Computed values

[r2SCAN+rVV10, without spin-orbit coupling, over all directions] Ga2GeSe in I-42d: average electron effective mass = 0.06 m₀